DFT results

We ran GGA-PBE on calcite-type BO3V (spin-polarized, FM) and found that its density of states within about 0.2 eV of the Fermi level is 0.414 states/eV per atom, its spin polarisation near the Fermi level is 100 % and its largest spin moment on one atom is 1.603 μB.
When hexagonal S2W (space group P63/mmc) (+2.4% isotropic strain within the (0001) plane) is calculated with PBE+D3(BJ), the energy relative to the unstrained cell is 17.73 meV/atom and the mean in-plane stress, positive in tension is 6.665 GPa.
When hexagonal ReS2Se2W (space group P-6m2) is calculated with PBE+D3(BJ), the density of states within about 0.2 eV of the Fermi level is 0.436 states/eV per atom, the spin polarisation near the Fermi level is 9.72 % and the largest spin moment on one atom is 0.346 μB.
We ran GGA-PBEsol on rhombohedral AuInLi6S4 (space group R-3) and found that its mean electron effective mass is 0.55 m_e.
We ran r²SCAN on ScAl3O6 (space group Cm) (+3.6% biaxial strain in the (100) plane, other dimensions held) and found that its energy relative to the unstrained cell is 34.64 meV/atom and its mean in-plane stress, positive in tension is 14.33 GPa.
We ran LDA on Zr2SeTe3 (space group P3m1) (remark: doubtful: it includes the strain energy of another functional's geometry) and found that its formation energy is -0.88 eV/atom.
When vacancy-ordered double perovskite Cs2SnCl6 (space group Fm-3m) (-3% biaxial strain in the (110) plane) is calculated with HSE06@PBE, the calculated band gap is 3.88 eV. When unstrained Cs2SnCl6 (vacancy-ordered double perovskite, Fm-3m) is measured, the band gap is 3.9 eV.
When monoclinic HfN4Sr2Ti (space group C2/m) is calculated with GGA-PBEsol, the mean distance from the Ti site to its 6 nearest neighbours is 2.167 Å.
When hexagonal Al2AuCuO4 (space group P-6m2) is calculated with SevenNet-l3i5 (machine-learned potential), the formation energy is -1.98 eV/atom.
We ran LDA on NbPtS4 (space group P-3m1) and found that its density of states within about 0.2 eV of the Fermi level is 0.401 states/eV per atom.
When trigonal Mo2S8VW (space group P3m1) (+3% isotropic strain within the (0001) plane) is calculated with r²SCAN, the density of states within about 0.4 eV of the Fermi level is 0.110 states/eV per atom, the spin polarisation near the Fermi level is -27.92 % and the largest spin moment on one atom is 0.971 μB.
We ran GGA-PBEsol on orthorhombic Br3Cl3Cs2GeSn (space group Pmmm) (+3% isotropic strain within the (001) plane) and found that its lattice constant a is 5.642 Å, its lattice constant b is 5.803 Å, its lattice constant c is 10.59 Å, its density is 3.849 g/cm³, its mean distance to the nearest neighbour is 2.953 Å and its shortest distance from Cl to its first shell of neighbours is 2.558 Å.
We ran PBE0@PBE on tetragonal Al2GaInN4 (space group P-4m2) and found that its calculated smallest direct gap is 3.431 eV.
We ran PET-MAD-S 1.6 (machine-learned potential) on hexagonal Ga4Ti5 (space group P63/mcm) (-1.6% isotropic strain within the (0001) plane) and found that its energy relative to the unstrained cell is 7.179 meV/atom and its mean in-plane stress, positive in tension is -4.727 GPa.
When monoclinic AuInSn (space group Cm) is calculated with GGA-PBEsol (remark: doubtful: it includes the strain energy of another functional's geometry), the formation energy is -0.20 eV/atom.
We ran HSE on 3C-GaP and found that its calculated band gap is 2.35 eV. In the lab, it shows a band gap of 2.26 eV (zinc blende, indirect).
We ran revPBE on SnAlGe2 (space group Pmm2) and found that its density of states within about 0.2 eV of the Fermi level is 0.395 states/eV per atom and its mean Fermi velocity is 9.501 10⁵ m/s.
When Ta2Ag (space group I4/mcm) (on the lattice of Ta2Ni) is calculated with GGA-PBE, the calculated band gap is 0.00 eV.
When hcp Co (space group P63/mmc) is calculated with LDA, the bulk modulus is 265 GPa. When it is measured, the bulk modulus is 191.4 GPa (isothermal).
We ran MACE-MPA-0 (machine-learned potential) on Sn4ZrGe5 (space group R3m) (remark: without LO-TO splitting) and found that its highest zone-center phonon frequency is 234 cm-1.
When monoclinic NbO8TaY2 (space group P2) (at p = 12 GPa) is calculated with LDA, the calculated band gap is 3.49 eV.
We ran GGA-PBEsol on RuNbO4 (space group Cmmm) and found that its longest distance from Nb to its first shell of neighbours is 2.014 Å.
When orthorhombic Na2O3Si (space group Cmc21) (-1% isotropic strain within the (010) plane) is calculated with HSE06@PBE, the calculated band gap is 5.73 eV.
We ran r²SCAN on orthorhombic Cu5NiSn2 (space group Pmm2) (+2.4% [001] uniaxial strain, lateral dimensions fixed) and found that its calculated band gap is 0.00 eV.
When orthorhombic AlN3Sc2 (space group Immm) (+1% isotropic strain within the (001) plane) is calculated with MS2, the hole mass (harmonic mean over directions) is 0.415 m_e, the energy relative to the unstrained cell is 3.152 meV/atom and the mean in-plane stress, positive in tension is 5.013 GPa.
We ran GGA-PBEsol on YGaP2 (space group P3m1) and found that its formation energy is -0.56 eV/atom.
We ran LAK on hexagonal Co3Cu3NiZn (space group P-6m2) (remark: doubtful: it includes the strain energy of another functional's geometry) and found that its formation energy is 0.13 eV/atom.
We ran SevenNet-l3i5 (machine-learned potential) on tetragonal Hf2O8TiZr (space group P-42m) (-3% isotropic strain within the (001) plane) and found that its energy relative to the unstrained cell is 25.07 meV/atom and its mean in-plane stress, positive in tension is -12.53 GPa.
When monoclinic CdSe2Te2Zn3 (space group Pm) (at p = 1 GPa) is calculated with Stillinger-Weber (force field), the volume is 26.3 Å³/atom.
When cubic Al3NNi (space group Pm-3m) is calculated with RPBE, the lowest optical phonon at the zone centre (negative if imaginary) is 59.00 cm⁻¹.
We ran GGA-PBEsol on monoclinic B2CoFe (space group P21/m) and found that its net magnetic moment is 0.27 μB/atom.
We ran r²SCAN on orthorhombic MoO6W (space group Imma) (-0.5% isotropic strain within the (100) plane) and found that its energy relative to the unstrained cell is 1.079 meV/atom and its mean in-plane stress, positive in tension is -2.061 GPa.